formula  system  method  remark  result
S substituting for Co at the Σ9 (221)[1-10] symmetric tilt grain boundary in fluorite CoSi2  one solute atom per 1.27 nm²  r2SCAN  not checked against measurements  segregation energy at the most stable site, relative to a substitutional site in bulk CoSi<sub>2</sub> (negative = favorable segregation) 0.12 eV
Sn substituting for Co at the coincidence interface of Si-terminated CoSi2(111) with two sheets of graphene  one solute atom per 1.10 nm², matched at 3:7 surface cells, rotated by 10.9°, graphene strained by 0.1% and 0.1%  rev-vdW-DF2  not checked against measurements; an idealized interface, with no sites tried inside the graphene  segregation energy at the most stable site, relative to a substitutional site in bulk CoSi<sub>2</sub> (negative = favorable segregation) -2.59 eV
Cl substituting for Co at the coincidence interface of Si-terminated CoSi2(111) with N-terminated wurtzite AlN(000-1)  substituting for Co 1.5 Å from the interface plane, one solute atom per 1.10 nm², matched at 9:13 surface cells, rotated by 13.9°, AlN strained by 0.7% and 0.7%  r2SCAN  not checked against measurements; an idealized interface, with no sites tried inside the AlN; may depend strongly on the coverage  ΔE<sub>seg</sub> from a substitutional site in bulk CoSi<sub>2</sub> (negative = attractive) -0.47 eV